N on C's site near the interface of nitrided SiO2 on the polar faces of 4H-SiC, 3.8 Å into the 4H-SiC from interface 1, the Si face, (0001), of 4H-SiC against nitrided SiO2; hybrid DFT (HSE06) (remark: one site in one model; a metastable level; this method missed its lab check); thermodynamic transition level ε(0/-1) relative to the 4H-SiC valence band maximum: 3.11 eV